Simulation summary

the SiF4 adsorbate on the Si/Ti-terminated Ti5Si3(0001) facet was studied in optB88-vdW//rev-vdW-DF2 (remark: the same calculation in rev-vdW-DF2 missed its lab check on binding energies; the program warned about an electronic state), where its ΔG_ads (harmonic approximation, 200 °C, 10 Pa) equals -0.27 eV, its ΔG_ads (harmonic approximation, 300 °C, 10 Pa) equals -0.02 eV and its ΔG_ads (harmonic approximation, 400 °C, 10 Pa) equals 0.23 eV.

SiH2I2 adsorbed on Si-terminated C54-TiSi2(111) was studied in optB88-vdW//rev-vdW-DF2 (remark: the same calculation in rev-vdW-DF2 missed its lab check on binding energies; a pose with a barely broken bond is lower; some starts fell apart, so it may be short-lived), where its ΔG_ads (harmonic approximation, 200 °C, 10 Pa) equals 0.70 eV, its ΔG_ads (harmonic approximation, 300 °C, 10 Pa) equals 0.96 eV and its ΔG_ads (harmonic approximation, 400 °C, 10 Pa) equals 1.21 eV.

SiBr4 adsorbed on tetragonal MoSi2(110) with mixed Mo/Si termination was studied in r²SCAN+rVV10//rev-vdW-DF2 (remark: the same calculation in rev-vdW-DF2 missed its lab check on binding energies), where its ΔG_ads (harmonic approximation, 200 °C, 10 Pa) equals -1.10 eV, its ΔG_ads (harmonic approximation, 300 °C, 10 Pa) equals -0.86 eV and its ΔG_ads (harmonic approximation, 400 °C, 10 Pa) equals -0.61 eV.

Within optB88-vdW//rev-vdW-DF2, CH3CCH adsorbed on the Ni(111) surface (remark: the same calculation in rev-vdW-DF2 missed its lab check on binding energies) is found to have a ΔG_ads (harmonic approximation, 200 °C, 10 Pa) of -1.28 eV, a ΔG_ads (harmonic approximation, 300 °C, 10 Pa) of -1.02 eV and a ΔG_ads (harmonic approximation, 400 °C, 10 Pa) of -0.76 eV.

CHCCHCO adsorbed on the Rh(111) surface was studied in rev-vdW-DF2 (remark: this method missed its lab check on binding energies), where its ΔG_ads (harmonic approximation, 200 °C, 10 Pa) equals -2.60 eV, its ΔG_ads (harmonic approximation, 300 °C, 10 Pa) equals -2.28 eV and its ΔG_ads (harmonic approximation, 400 °C, 10 Pa) equals -1.96 eV.

Within optB88-vdW//rev-vdW-DF2, HCHO adsorbed on N/Ti-terminated TiN(100) (remark: the same calculation in rev-vdW-DF2 missed its lab check on binding energies) is found to have a ΔG_ads (harmonic approximation, 200 °C, 10 Pa) of -0.12 eV, a ΔG_ads (harmonic approximation, 300 °C, 10 Pa) of 0.14 eV and a ΔG_ads (harmonic approximation, 400 °C, 10 Pa) of 0.39 eV.

Within optB88-vdW//rev-vdW-DF2, Ir(acac)(CO)2 adsorbed on Al/Ir-terminated IrAl(110) (acac: acetylacetonate) (remark: the same calculation in rev-vdW-DF2 missed its lab check on binding energies) is found to have a ΔG_ads (harmonic approximation, 200 °C, 10 Pa) of -1.19 eV, a ΔG_ads (harmonic approximation, 300 °C, 10 Pa) of -0.89 eV and a ΔG_ads (harmonic approximation, 400 °C, 10 Pa) of -0.59 eV.

chd adsorbed on Ir(211) (chd: 1,3-cyclohexadiene) was studied in rev-vdW-DF2 (remark: this method missed its lab check on binding energies), where its ΔG_ads (harmonic approximation, 200 °C, 10 Pa) equals -2.02 eV, its ΔG_ads (harmonic approximation, 300 °C, 10 Pa) equals -1.74 eV and its ΔG_ads (harmonic approximation, 400 °C, 10 Pa) equals -1.46 eV.

NO adsorbed on Si-terminated NiSi2(111) was studied in optB88-vdW//rev-vdW-DF2 (remark: the same calculation in rev-vdW-DF2 missed its lab check on binding energies; the surface itself rearranges), where its ΔG_ads (harmonic approximation, 200 °C, 10 Pa) equals -0.49 eV, its ΔG_ads (harmonic approximation, 300 °C, 10 Pa) equals -0.22 eV and its ΔG_ads (harmonic approximation, 400 °C, 10 Pa) equals 0.04 eV.

Within optB88-vdW//rev-vdW-DF2, HCl adsorbed on the Co(0001) surface (remark: the same calculation in rev-vdW-DF2 missed its lab check on binding energies) is found to have a ΔG_ads (harmonic approximation, 200 °C, 10 Pa) of 0.68 eV, a ΔG_ads (harmonic approximation, 300 °C, 10 Pa) of 0.86 eV and a ΔG_ads (harmonic approximation, 400 °C, 10 Pa) of 1.04 eV.

CH3CHO adsorbed on W(110) was studied in r²SCAN+rVV10//rev-vdW-DF2 (remark: the same calculation in rev-vdW-DF2 missed its lab check on binding energies), where its ΔG_ads (harmonic approximation, 200 °C, 10 Pa) equals -1.24 eV, its ΔG_ads (harmonic approximation, 300 °C, 10 Pa) equals -0.97 eV and its ΔG_ads (harmonic approximation, 400 °C, 10 Pa) equals -0.70 eV.

Ru(C2H5)Cp(CO)2 adsorbed on Ru(10-15) was studied in r²SCAN+rVV10//rev-vdW-DF2 (remark: the same calculation in rev-vdW-DF2 missed its lab check on binding energies), where its ΔG_ads (harmonic approximation, 200 °C, 10 Pa) equals -2.58 eV, its ΔG_ads (harmonic approximation, 300 °C, 10 Pa) equals -2.26 eV and its ΔG_ads (harmonic approximation, 400 °C, 10 Pa) equals -1.95 eV.